First-principles data

Compound & System & Functional & Remark & Result \\
\hline
decomposition of surface-bound N$_2$O to surface-bound N$_2$ and O on Ir(111) with 7.8 coadsorbed CO per nm² & periodic surface cell of 1.03 square nanometres & optB88-vdW//rev-vdW-DF2 & the same calculation in rev-vdW-DF2 missed its lab check on clean surfaces' barriers; the top lies below the separated reactants or products & reverse activation barrier from the separately adsorbed products 2.06 eV; transition-state energy relative to the gas-phase reactant -0.22 eV; ΔE$_a$,app (covered − clean), with gas-phase reference states 0.35 eV \\
the reaction SiH2Cl2* → SiHCl2* + H* on Ni/Si-terminated NiSi(111) precovered with 1.9 Me-amd per nm² & 1.54 nm² cell, Me-amd: N,N'-dimethylacetamidinate & optB88-vdW//rev-vdW-DF2 & the same calculation in rev-vdW-DF2 missed its lab check on clean surfaces' barriers; the layer rearranges into a higher form than its reference, and a lower one may exist; the barrier may be too high, as the path starts above the reactants' lowest state; the search may have missed a lower arrangement of the layer; the saddle is mainly another motion than the bond's breaking & reverse activation barrier from the separately adsorbed products 1.63 eV \\
Si$_3$H$_8$* → SiH$_3$SiHSiH$_3$* + H* on Co/Si-terminated CoSi(100) with 3.4 preadsorbed CO per nm² & periodic surface cell of 1.17 square nanometres & optB88-vdW//rev-vdW-DF2 & the same calculation in rev-vdW-DF2 missed its lab check on clean surfaces' barriers; an adsorbate has partly split; the barrier may be too low, as DFT didn't follow the whole path & reverse activation barrier from the separately adsorbed products 1.01 eV \\
OH* → H* + O* on RhAl(110) (Al/Rh-terminated) with 8.9 O/nm² preadsorbed & periodic surface cell of 1.01 square nanometres & RPBE//rev-vdW-DF2 & the surface itself rearranges; the layer rearranges into a higher form than its reference, and a lower one may exist; the barrier may be too high, as the path starts above the reactants' lowest state; may include a further rebuilding of the surface & reverse activation barrier from the separately adsorbed products 1.04 eV \\
SiHCl$_3$* dissociation into SiCl$_3$* and H* on the Si-terminated (112) surface of tetragonal MoSi$_2$ with 16.9 preadsorbed F atoms per nm² & periodic surface cell of 1.24 square nanometres & RPBE//rev-vdW-DF2 & the surface itself rearranges; the layer rearranges into a higher form than its reference, and a lower one may exist; the layer has a lower arrangement that the search missed; may include a further rebuilding of the surface; further bonds break past the saddle & reverse activation barrier from the separately adsorbed products 2.40 eV \\
Si$_2$H$_6$* → 2 SiH$_3$* on Si-terminated C54 TiSi$_2$(111) with 1.7 C$_6$H$_6$/nm² preadsorbed & periodic surface cell of 1.82 square nanometres & RPBE//rev-vdW-DF2 & the saddle is mainly another motion than the bond's breaking; further bonds break past the saddle & reverse activation barrier from the separately adsorbed products 0.56 eV; transition-state energy relative to the gas-phase reactant 0.54 eV \\
decomposition of surface-bound HCHO to surface-bound CH$_2$ and O on Mo(110) with 12.5 coadsorbed CO per nm² & periodic surface cell of 1.12 square nanometres & RPBE//rev-vdW-DF2 & - & reverse activation barrier from the separately adsorbed products 2.03 eV; ΔE$_a$,app (covered − clean), with gas-phase reference states 2.85 eV \\
Si$_3$H$_8$(ads) → SiH$_3$SiH$_2$(ads) + SiH$_3$(ads) on Si-terminated WSi$_2$(112) (tetragonal phase) precovered with 4.8×10¹⁴ CH$_3$ per cm² & periodic surface cell of 1.24 square nanometres & r2SCAN+rVV10//rev-vdW-DF2 & the same calculation in rev-vdW-DF2 missed its lab check on clean surfaces' barriers; the layer rearranges into a higher form than its reference, and a lower one may exist; the barrier may be too high, as the path starts above the reactants' lowest state; DFT didn't follow the whole path & reverse activation barrier from the separately adsorbed products 1.43 eV \\
elementary step SiH$_3$Cl* → SiH$_2$Cl* + H* on the F-precovered (5.1 per nm²) Si-terminated PtSi(011) surface, axes b < a < c & periodic surface cell of 1.58 square nanometres & rev-vdW-DF2 & this method missed its lab check on clean surfaces' barriers; the surface itself rearranges; the layer rearranges into a higher form than its reference, and a lower one may exist; the products may have a lower form, or attract; the top lies below the separated reactants or products & reverse activation barrier from the separately adsorbed products -0.29 eV \\
reaction Si$_3$H$_8$* → SiH$_3$SiH$_2$SiH$_2$* + H* on Ru/Si-terminated CsCl-type RuSi(110) with 3.1 PF$_3$ per nm² preadsorbed & periodic surface cell of 0.97 square nanometres & r2SCAN+rVV10//rev-vdW-DF2 & the same calculation in rev-vdW-DF2 missed its lab check on clean surfaces' barriers; an adsorbate has partly split; the top lies below the separated reactants or products & reverse activation barrier from the separately adsorbed products 0.34 eV \\
loss of one H atom from adsorbed Si$_2$H$_6$ to the Rh(211) surface, leaving SiH$_3$SiH$_2$* and H*, at a chlorine precoverage of 5.6 atoms per nm² & periodic surface cell of 1.07 square nanometres & RPBE//rev-vdW-DF2 & a bond is so stretched that an adsorbate may be little more than its pieces; an adsorbed state may be short-lived; the saddle has no imaginary mode on a rigid slab; the saddle is mainly another motion than the bond's breaking & reverse activation barrier from the separately adsorbed products 1.24 eV \\
reaction SiH3CH3* → CH3* + SiH3* on Si-terminated MnP-type RhSi(011) (axes b < a < c) precovered with 20.2 Rh per nm² & periodic surface cell of 1.58 square nanometres & r2SCAN+rVV10//rev-vdW-DF2 & the same calculation in rev-vdW-DF2 missed its lab check on clean surfaces' barriers; the path may rise further; only an estimate, as no saddle converged; further bonds break past the saddle & reverse activation barrier from the separately adsorbed products 1.63 eV; transition-state energy relative to the gas-phase reactant -1.47 eV \\
reaction Al(CH3)3* → Al(CH3)2* + CH3* on Al-terminated γ-TiAl(110) precovered with 17.5 F per nm² & periodic surface cell of 1.37 square nanometres & r2SCAN+rVV10//rev-vdW-DF2 & the same calculation in rev-vdW-DF2 missed its lab check on clean surfaces' barriers; the surface itself rearranges; the layer rearranges into a lower form than its reference; the layer has a lower arrangement that the search missed; the barrier may be too high, as the path starts above the reactants' lowest state; the search may have missed a lower arrangement of the layer; may include a further rebuilding of the surface; the slab's lower magnetic state isn't used & reverse activation barrier from the separately adsorbed products 1.94 eV \\
the reaction SiH3CH3* → CH3* + SiH3* on Ni-terminated δ-Ni2Si(100) (axes b < a < c) precovered with 2.9 PF3 per nm² & 1.05 nm² cell & optB88-vdW//rev-vdW-DF2 & the same calculation in rev-vdW-DF2 missed its lab check on clean surfaces' barriers; the layer rearranges into a higher form than its reference, and a lower one may exist; the barrier may be too high, as the path starts above the reactants' lowest state & reverse activation barrier from the separately adsorbed products 1.17 eV \\
reaction CuI* + Al* → AlI* + Cu* on Al-terminated θ-CuAl2(001) precovered with 15.7 Al per nm² & periodic surface cell of 1.46 square nanometres & r2SCAN+rVV10//rev-vdW-DF2 & the same calculation in rev-vdW-DF2 missed its lab check on clean surfaces' barriers; the surface itself rearranges; an adsorbed state may be short-lived; the barrier may be too low, as DFT didn't follow the whole path; DFT didn't follow the whole path & reverse activation barrier from the separately adsorbed products 0.59 eV \\
step Si$_2$H$_6$* + Cl* → SiH$_3$SiH$_2$* + HCl* on Si-terminated TaSi$_2$(10$\bar{1}$2) at a pre-existing Cl coverage of 9.2 per nm² & periodic surface cell of 1.53 square nanometres & optB88-vdW//rev-vdW-DF2 & the same calculation in rev-vdW-DF2 missed its lab check on clean surfaces' barriers; the surface itself rearranges; the layer rearranges into a higher form than its reference, and a lower one may exist; the layer has a lower arrangement that the search missed; the barrier may be too high, as the path starts above the reactants' lowest state; may include a further rebuilding of the surface; the layer is metastable & reverse activation barrier from the separately adsorbed products 2.12 eV \\